Calculated properties

Task: estimate the r2SCAN meta-GGA result for CoMg3O4 in Cmmm.
Answer: density 4.346 g/cm³, mean distance to the nearest neighbour 2.083 Å and mean distance from the Co site to its 6 nearest neighbours 2.128 Å

Q: What does r2SCAN meta-GGA give for niobium(IV) carbide in Immm (on the lattice of NbB)?
A: The mean distance to the nearest neighbour is 2.210 Å and the mean distance from the C site to its 2 nearest neighbours is 2.210 Å.